First-principles data

1. InAl2P3 (Pmm2), -3.6% biaxial strain in the (010) plane: PBE calculated energy band gap 1.00 eV